First-principles data

compound  space group  system  method  remark  result
rhombohedral Sc4Au3In  R-3m, rhombohedral  -  HSE06  -  calculated bandgap energy 0.0 eV
rhombohedral KBrF6  R-3m, rhombohedral  rubidium incorporated on the potassium sublattice, 1 out of 8  r2SCAN  -  energy of substitution -0.1 eV
Zr2Sn3S10  P-3m1  -  r2SCAN+D3(BJ)  -  unit cell dimension a 3.664 angstrom; c-axis length 29.51 angstrom
alpha-NiMoO4  -  platinum incorporated on the nickel sublattice (site 2 of 2), 1 out of 4  OFR2  doubtful: it includes the strain energy of another functional's geometry  energy of substitution 2.9 eV
orthorhombic Ru3CoRh2Al6  Cmmm, orthorhombic  -  PET-OMat-S (machine-learned potential)  -  polycrystalline transverse sound velocity 3.687 km/s; Debye temperature from elastic constants 516.0 K
rhombohedral CaHfN2  R-3m, rhombohedral  -  HSEsol  -  calculated maximum gap around the Fermi energy 1.321 eV; calculated energy gap between occupied and unoccupied states 1.321 eV
orthorhombic NiSi  Pmmn, orthorhombic  iron incorporated on the nickel sublattice, 1 out of 16  r2SCAN+rVV10  -  average DOS within approximately ±0.4 eV of the Fermi level 0.236 states/eV per atom
triclinic Rb2AgAsS4  P-1, triclinic  chlorine incorporated on the sulfur sublattice (site 3 of 4), 1 out of 16  HSE06  -  unit cell dimension a 6.863 angstrom; lattice parameter b 7.205 angstrom; c-axis length 11.29 angstrom; average nearest-neighbor distance at the 2-coordinate dopant site 2.854 angstrom; relative change in volume per atom 1.205 %